Calculated properties

Calculations on the (121) orthorhombic Mn₃N₄ surface [Pnma, no. 62] with RPBE yield a RPBE ΔE_ads(*H) of -0.89 eV, a RPBE ΔE_ads(*S) of -0.24 eV and a hydrogen adsorption energy minus sulfur adsorption energy calculated with the RPBE functional of -0.65 eV.
Calculations on the (010) monoclinic SnCdAg₂Te₃S surface [Cm, no. 8] with RPBE (remark: relaxed again to a volume 10% larger than its try's) yield a RPBE ΔE_ads(*H) of 0.46 eV.
With RPBE, we obtain for the (010) orthorhombic TlAuSb surface [Pna2₁, no. 33] (remark: relaxed again to a volume 11% larger than its try's) a RPBE ΔE_ads(*H) of 0.49 eV, a *OH adsorption energy ΔE from RPBE of 0.40 eV and an E_ads(H) − E_ads(OH) (RPBE) of 0.09 eV.
Calculations on the (010) orthorhombic CoMn surface [Cmmm, no. 65] with RPBE yield a RPBE ΔE_ads(*H) of -0.30 eV.
Calculations on the (001) tetragonal PbPd₃Mn₂ surface [P4/nmm, no. 129] with RPBE yield a RPBE ΔE_ads(*H) of 0.32 eV.
Calculations on the (001) monoclinic AuTa₃C₂Sb surface [P2₁/m, no. 11] (slab: large) with RPBE yield a RPBE ΔE_ads(*H) of 0.58 eV.
Calculations on the (111) cubic Pb₇La surface [Fm-3m, no. 225] (slab: large) with RPBE yield a RPBE ΔE_ads(*H) of 0.50 eV, a *CO adsorption energy ΔE from RPBE of -0.47 eV and an E_ads(H) − E_ads(CO) (RPBE) of 0.97 eV.
Calculations on the (100) surface of Ca2BiRu2O7 [Cmc21] with RPBE yield a RPBE ΔE_ads(*H) of -0.61 eV, a *OH adsorption energy ΔE from RPBE of -0.07 eV and an E_ads(H) − E_ads(OH) (RPBE) of -0.54 eV.
Calculations on the (0001) surface of Mo4PdAu3C2 [P-3m1] (slab: large) with RPBE yield a RPBE ΔE_ads(*H) of 0.20 eV, a *CO adsorption energy ΔE from RPBE of -0.62 eV and an E_ads(H) − E_ads(CO) (RPBE) of 0.83 eV.
With RPBE, we obtain for the (100) cubic PbPdGe surface [P2₁3, no. 198] a RPBE ΔE_ads(*H) of 0.25 eV.
With RPBE, we obtain for a (100) slab of domeykite (tricopper arsenide) a RPBE ΔE_ads(*H) of -0.17 eV, a *CH₃ adsorption energy ΔE from RPBE of 1.01 eV and an E_ads(H) − E_ads(CH₃) (RPBE) of -1.18 eV.
Calculations on the (100) surface of Ru3ZnGe2 [Cmmm] with RPBE yield a RPBE ΔE_ads(*H) of -0.50 eV, a RPBE ΔE_ads(*S) of -1.53 eV and a hydrogen adsorption energy minus sulfur adsorption energy calculated with the RPBE functional of 1.03 eV.
Calculations on the (001) monoclinic NiFeB surface [C2, no. 5] with RPBE yield a RPBE ΔE_ads(*H) of -0.28 eV, a *OH adsorption energy ΔE from RPBE of -0.39 eV and an E_ads(H) − E_ads(OH) (RPBE) of 0.11 eV.
Calculations on the (001) triclinic Mo₅KSeS₉ surface [P-1, no. 2] (slab: large) with RPBE yield a RPBE ΔE_ads(*H) of 0.00 eV, a *OH adsorption energy ΔE from RPBE of 1.18 eV and an E_ads(H) − E_ads(OH) (RPBE) of -1.18 eV.
Calculations on the (11-21) C40 tantalum disilicide surface [P6₂22, no. 180] (slab: large) with RPBE yield a RPBE ΔE_ads(*H) of -0.19 eV.
Calculations on the (311) orthorhombic Sn₄TiZr surface [F222, no. 22] with RPBE yield a RPBE ΔE_ads(*H) of -0.25 eV.